- delta′-dititanium nitride (I4_1/amd), Ge_Ti center, 1 of 20 replaced: SevenNet-0 (machine-learned potential) substitution energy 2.18 eV
- TiWSi4 (C2/m), (001) surface, 14.1 Å film: r²SCAN density of states within about 0.2 eV of the Fermi level 0.470 states/eV per atom
- D019 WIr3, Y_W center, with 25% yttrium: rVV10 density of states within about 0.4 eV of the Fermi level 0.506 states/eV per atom
- Ni4Au2Sn7, (001) film, about 8 Å thick (on the ordered crystal's own axes), with Si for the outermost Sn: PBEsol calculated band gap 0.00 eV